When DySI (Pmmn, No. 59) is calculated with r²SCAN+rVV10 and r²SCAN, the wavenumber of the most intense infrared band is 247 cm-1, the absolute infrared intensity of the most intense band is 488 km/mol, the total IR intensity is 923 km/mol and the max. polar LO freq. is 337 cm-1.